Calculated properties

1. LaY2Sc3O9 in Cm, monoclinic: HSE06 average distance from the Sc site to its 6 nearest neighbors 2.195 angstrom
2. thortveitite (Sc2Si2O7) in C2/m: HSE06 average distance from the Sc site to its 6 nearest neighbors 2.123 angstrom
3. BiAs2ScSe2Te4 in Pm, monoclinic: r2SCAN+rVV10 average distance from the Sc site to its 6 nearest neighbors 2.933 angstrom
4. GeSc2S4 in C2/m, monoclinic: r2SCAN average distance from the Sc site to its 6 nearest neighbors 2.601 angstrom
5. Bi2ScS4Cl in C2/m, monoclinic: r2SCAN average distance from the Sc site to its 6 nearest neighbors 2.601 angstrom
6. ordered La4ScSbSe0.5S1.5 in C2/m, monoclinic: r2SCAN average distance from the Sc site to its 6 nearest neighbors 3.339 angstrom
7. Sn2BiScSe2S3 in Cm, monoclinic: PBEsol average distance from the Sc site to its 6 nearest neighbors 2.684 angstrom
8. Sc4Se4TeS in C2/m: r2SCAN+rVV10 average distance from the Sc site to its 6 nearest neighbors 2.753 angstrom